Computed values

According to PBEsol+DMFT, Cu3Au-type VPt3 has a max. long-lived d moment (PM state) of 1.344 μ_B and a maximum instantaneous local moment of a d shell of 2.214 μ_B.
At the DFT-PBEsol level, neutral Vac_{P} (site 3 of 4) in TaNb5As2P4 in P1 (48-atom cell, from the pure elements) shows a formation enthalpy of 4.62 eV.
According to DFT (LDA), the (110) RhAl4Ge surface in I41/amd (8.4 Å film) (remark: doubtful: it includes the strain energy of another functional's geometry) has a surface energy σ of 1.37 J/m^2.
At the optPBE-vdW level, OsBiSe in P21/c (remark: doubtful: it includes the strain energy of another functional's geometry) shows an enthalpy of formation of 0.06 eV per atom.
According to BEEF-vdW, the (11-20) Sc2InSe surface in P63/mmc (9.1 Å film) has a DOS near EF (about ±0.2 eV) of 0.827 states/eV per atom.
At the DFT (r2SCAN) level, the (100) surface of La2Ag2O5 in C2/m (6.1 Å film) shows an average nearest-neighbor distance of 2.155 angstrom, a slab thickness between the outermost nuclei of 4.515 angstrom and a separation of the closest pair of atoms of 2.073 angstrom.
According to AM05, the (10-10) V2ZnN surface in P63/mmc (5.0 Å film) has a DOS near EF (about ±0.2 eV) of 0.900 states/eV per atom.
According to hybrid DFT (HSE06), the (010) Ru3Ga2Al surface in Cmmm (12.7 Å film) has a computed Eg of 0.00 eV.
According to MACE-MPA-0 (machine-learned potential), Mg6CdZnO8 in C2/m has a Voigt–Reuss–Hill shear modulus of 82.88 GPa, a Hill-averaged Young's modulus of 209.3 GPa and a Poisson's ratio νH in the Hill approximation of 0.263.
According to hybrid DFT (HSE06), the (110) Fr2NaAsBr6 surface in Fm-3m (7.8 Å film) has a computed Eg of 3.85 eV.
According to PBEsol+DMFT, the (010) NbPtSi surface in Pnma (7.6 Å film) has a max. long-lived d moment (PM state) of 0.309 μ_B, a maximum instantaneous local moment of a d shell of 1.778 μ_B and a quasiparticle mass enhancement of 1.150.
At the SevenNet-0 (machine-learned potential) level, neutral Vac_{Sn} in Nb2CuSn in P4/mmm (32-atom cell, from the pure elements) shows a formation enthalpy of 3.44 eV.